crystal & symmetry & system & method & static permittivity, as AMSET was given it & polar phonon's effective energy [meV] \\
\hline
Ag1 Al1 Cd2 S4 & Pmn2₁, orthorhombic & temperature: 600, bands: hse06, carriers: electrons, doping: 19 & phonons at Γ and the response to a field (r2SCAN) & 8.4 & 35 \\